First-principles data

Compound; Symmetry; Case; Theory; Strain perpendicular to the (001) plane [%]
MnFe6Co; #123; biaxial ε_∥ = -0.5%, (001) plane; GGA-PBE; 0.569
Fe3CoNi2; P4/mmm; +2% biaxial strain in the (001) plane; GGA-PBE; -2.555
chalcopyrite MgSiP2; #122; biaxial ε_∥ = +3%, (001) plane; GGA-PBE; -4.740
Hf2GeSiO8; #82; biaxial ε_∥ = -0.8%, (001) plane; GGA-PBEsol; 0.684
TiCo2Al2; #139; biaxial ε_∥ = -1%, (001) plane; GGA-PBE; 1.512
Ba2YCu3O8; #123; biaxial ε_∥ = -1%, (001) plane; r2SCAN meta-GGA; 0.718
CaMnFeP2; #119; biaxial ε_∥ = -2%, (001) plane; GGA-PBEsol; 2.274
EuPdPtAs2; #129; biaxial ε_∥ = -1.5%, (001) plane; GGA-PBE; 1.992
Ba2TiSnO6; P4/mmm; +3% biaxial strain in the (001) plane; GGA-PBEsol; -1.781
MnCoAs; P4/nmm; +1% biaxial strain in the (001) plane; GGA-PBEsol; -0.573
BaCaNb2O6; #123; biaxial ε_∥ = -1.5%, (001) plane; GGA-PBEsol; 0.977
PtNiGe; #119; biaxial ε_∥ = -0.75%, (001) plane; GGA-PBE; 1.152